[LAK on r2SCAN geometries] underdense amorphous InGaZnO₄ of density 5.24 g/cm³, Zn atom (bonded to 4 O; 3.88 Å from the defect) at interstitial H (charge -1; as a hydroxyl; nearest metals Zn at 2.4 Å, In at 2.6 Å, In at 3.0 Å, Ga at 3.2 Å and Ga at 3.2 Å) (remark: such values missed their lab check; a learned potential made the glass; metals trap two of the electrons, and in HSE06 such forms are almost never as stable as charge +1; includes a lasting rearrangement of the glass): ⁶⁷Zn quadrupolar coupling constant C_Q = -11.0 MHz